{"compound": "Sr2Pd5Au5", "space_group": "Pmmm", "system": "Ag substituting for Au (12-fold site), 1 in 10", "method": "r²SCAN+SOC", "density of electronic states g(E) within roughly 0.4 eV on either side of the Fermi level [states/eV per atom]": 0.417}
{"compound": "CaOCl", "space_group": "C2/m, No. 12", "system": "two-dimensional structure, 1-layer", "method": "HISS", "calculated bandgap [eV]": 6.28}
{"compound": "Ti3NSe", "space_group": "Cmcm, No. 63", "method": "mBEEF", "density of electronic states g(E) within roughly 0.2 eV on either side of the Fermi level [states/eV per atom]": 0.622}
{"compound": "NbCoNiAl", "space_group": "F-43m, No. 216", "system": "neutral nickel monovacancy, 32-site supercell", "method": "optB88-vdW", "density of electronic states g(E) within roughly 0.4 eV on either side of the Fermi level [states/eV per atom]": 0.884, "spin polarisation near the Fermi level [%]": -13.32, "total magnetic moment per cell [μ_B]": 5.628, "maximum local spin moment [μ_B]": 0.822}